Computed values

1. Ca2PtAl (Amm2): r²SCAN total magnetic moment per atom 0.00 Bohr magnetons per atom
2. NaSr3TaAs4 (R3m): GGA-PBE total magnetic moment per atom 0.00 Bohr magnetons per atom
3. LiAcHfO$_4$ (P4/nmm, tetragonal): r²SCAN total magnetic moment per atom 0.00 Bohr magnetons per atom
4. FrSrSb (P-6m2, hexagonal): r2SCAN+rVV10 total magnetic moment per atom 0.00 Bohr magnetons per atom
5. Sr$_2$IrH$_5$ (I4mm, tetragonal): r²SCAN total magnetic moment per atom 0.00 Bohr magnetons per atom
6. Ni3Sn-type LaAl3 (P63/mmc): GGA-PBE total magnetic moment per atom 0.00 Bohr magnetons per atom
7. NaCuCo$_2$O$_4$ (P6$_3$/mmc, hexagonal): r²SCAN total magnetic moment per atom 0.00 Bohr magnetons per atom
8. ScNiSi (P63mc): r²SCAN total magnetic moment per atom 0.00 Bohr magnetons per atom